HSE06+D3(BJ) gives monoclinic W₄MoS₆Te₄ in Cm, monoclinic an effective mass of electrons of 0.75 mₑ.
r²SCAN+D4 gives Ga_Hg (site 2 of 2) in tetragonal Hg₂SiS₄ in I4̄, tetragonal (1 in 10) an energy of substitution of -0.15 eV.
r²SCAN predicts that Pd_Al (site 3 of 3) in hexagonal MoAl₅ in P6₃22, hexagonal (1 in 40) has a lattice parameter a of 4.856 Å, a c lattice constant of 8.874 Å, a mean dopant–neighbour distance over the 12 closest atoms of 2.750 Å and a relative variation of the volume per atom of -0.145 %.
HSE gives rhombohedral Bi₂PbSnO₆ in R3, rhombohedral (remark: doubtful: it includes the strain energy of another functional's geometry) an E_f of -1.21 eV/atom.